Computed values

a-InZnO (In:Zn = 1:2), O atom (bonded to 4 Zn; 2.78 Å from the defect) at interstitial H (charge -1; as H on metal; nearest metals Zn at 1.9 Å, In at 1.9 Å, Zn at 1.9 Å, Zn at 3.2 Å and Zn at 3.2 Å) by r2SCAN meta-GGA (remark: not checked against measurements; a learned potential made the glass; usually not the lowest form at this charge; includes a lasting rearrangement of the glass; without the cell's charged background, about 0.2 eV higher per unit of positive charge; with the core hole its sign may differ) -> initial-state O 1s binding-energy shift (relative to its element's mean in the defect-free film) 0.04 eV, initial-state O 1s binding-energy shift (relative to the same atom without the defect) -0.17 eV
Sn at the Σ3 (111)[1-10] symmetric tilt grain boundary in bcc W, one solute atom per 0.70 nm² by r2SCAN meta-GGA (remark: only its sign was checked against measurements) -> Rice-Wang change in the work of separation per solute atom (negative if embrittling) (solute left where the cleavage finds it) -1.81 eV, change in the work of separation per area (solute left where the cleavage finds it) -0.42 J/m²
In-Ga-Zn oxide (amorphous, 2:1:3 metal atomic ratio), O atom (bonded to 2 In, 1 Ga and 1 Zn at 1.96 to 2.25 Å), defect-free, quenched sample 3 by LAK on r²SCAN geometries (remark: such values missed their lab check; a learned potential made the glass) -> quadrupole coupling C_Q of ¹⁷O 1.59 MHz
the aqueous cleavage of the Ge-Se bond of GeH2(OH)-SeGeH3 (a cluster model of GeSe) by water, 3 further explicit waters, in pure water, direct path with no adduct by r²SCAN-D4/SMD//B3LYP-D4 (remark: this method missed its lab check) -> Gibbs energy of the reactant complex relative to the separated reactants (25 °C) 11.3 kJ/mol, Gibbs energy of the transition state relative to the separated reactants (Ge-O forms, Ge-Se breaks and H transfer, 25 °C) 62.9 kJ/mol, Gibbs energy of the product complex relative to the separated reactants (25 °C) 46.5 kJ/mol
fluorinated anatase TiO2 (001) with terminal F at 4.7 atoms per nm², etch step *TiF + *O + HF(g) + HF(g) → *TiF-F + *O-H + HF(g) (HF splitting its H-F bond over TiF and O, with a second HF as the proton's relay), 1.28 nm² cell by HSE06-D3(BJ)//r²SCAN+rVV10 (remark: not checked against measurements) -> co-adsorption energy of both molecules before reaction (negative if bound) -1.11 eV, reaction energy (from the separated reactants to the separated products) -0.79 eV, reaction energy (from the separated reactants to the adsorbed products, before desorption) -1.06 eV, desorption energy of the gaseous product 0.27 eV
clean surface of amorphous HfO2, ligand transfer O* + CF4 → O-CF3* + F*, which hands F to a top Hf atom (originally bonded to 5 O), 1.19 nm² cell by r²SCAN+rVV10 (remark: one patch of a glass that a learned potential made) -> length of the new F-Hf bond in the product 1.89 Å, length of the new C-O bond in the product 1.34 Å
monoclinic ZrO2 (P21/c), In on Zr's site, in the growth that favours it most, with chemical potentials relative to the elements of -2.98 eV for In and -9.04 eV for Zr by r²SCAN with HSE06 band edges (remark: not checked against measurements) -> formation energy with Fermi level at valence band top (charge +1) 1.31 eV
4H-CSi, Ir on the Si site, 4H polytype, charge 0, spin 1/2, on the hexagonal site of Si, about Cs symmetry, nucleus: C with 4 Si at 1.88 to 1.89 Å, 4.76 Å from the atom with the most spin, mean of 2 alike by r²SCAN on HSE06 geometries (remark: in a test radical the isotropic part was over 25% off the all-electron value) -> isotropic ¹³C hyperfine coupling a 20.6 MHz, axial ¹³C hyperfine coupling b (A∥ = a + 2b) 1.67 MHz
quartz (O2Si) (P3_221, trigonal), Re on the Si site, charge +1, spin 1, about C2 symmetry, nucleus: Re with 4 O at 1.82 to 1.83 Å, part of the defect and with the most spin by DD-PBE0 on HSE06 geometries (remark: transition-metal guests' couplings missed their lab check; the orbital term is left out, and may be large) -> axial ¹⁸⁷Re hyperfine coupling b (A∥ = a + 2b) -35.2 MHz
zircon-type O4SiZr, Ta on the Zr site by DD-RSH-CAM (remark: spin-orbit coupling matters here, and is left out; less sure for a partly filled d or f shell; this method missed its lab check) -> transition level above valence band (+1/0) 5.51 eV, transition level below conduction band (+1/0) 2.49 eV
MoO2Br2 adsorbed on the Si-terminated (112) surface of tetragonal MoSi2 precovered with Si at 16.9 nm⁻², 1.24 nm² cell by rev-vdW-DF2 (remark: this method missed its lab check on clean surfaces; the surface itself rearranges; the layer rearranges into a lower form than its reference; the layer has a lower arrangement that the search missed) -> adsorption energy (negative if bound) -2.47 eV
GaN(0001) with 75% OH and 25% H2O on the top-layer Ga sites, C atom (in C5HF6O2, which has no bond to the surface; bonded to 3 F and C; one of 2 alike) of reacted hexafluoroacetylacetone (enol) (split into C5HF6O2 (with no bond to the surface) and H (on O)), coverage 0.95 per nm² by r²SCAN+rVV10 (remark: the slab has an unscreened polarization field; the surface is metastable, as it has a lower form; other products may be lower) -> shortest bond length C-F 1.34 Å, longest bond length C-F 1.36 Å, bond length C-C 1.54 Å, height above the adsorbate-free surface's top heavy atom 3.4 Å